Calculated properties

formula & system & theory & remark & ⁶⁷Zn nuclear quadrupole coupling constant C_Q (mean absolute value, 10 sites with Zn in that position) [MHz] & min abs(C_Q) of ⁶⁷Zn over 10 sites where the atom is Zn [MHz] & maximum absolute nuclear quadrupole coupling constant C_Q of zinc-67 among 10 sites where that atom is zinc [MHz] & standard deviation (1σ) of the magnitude of the ⁶⁷Zn quadrupolar coupling constant C_Q over 10 Zn sites [MHz] \\
\hline
In-Ga-Zn oxide (amorphous, 2:1:3 metal atomic ratio) & nearest metal to an H on metal at an O vacancy holding one H (charge +1) & HSE06 on r2SCAN geometries & such values missed their lab check; a learned potential made the glass; some sites include a lasting rearrangement of the glass & 20.1 & 9.6 & 29.8 & 7.1 \\